Calculated properties

Formula	Space group	Case	Method	Remark	Isotropic hyperfine constant a_iso of ¹³⁹La [MHz]	Anisotropic ¹³⁹La hyperfine coupling constant b (A∥ = a + 2b) [MHz]
hexagonal lanthanum oxide	No. 164	complex formed by a substitutional Al impurity at the La site and a substitutional Zr impurity at the La site, charge 0, spin 1/2, about Cs symmetry, nucleus: La with 7 O at 2.40 to 2.65 Å, 4.01 Å from the atom with the most spin, mean of 2 alike	DD-PBE0 on HSE06 geometries	hardly checked against measurements for such a metal; this charge is never the stable one; the isotropic part lacks core polarization	19.0	0.79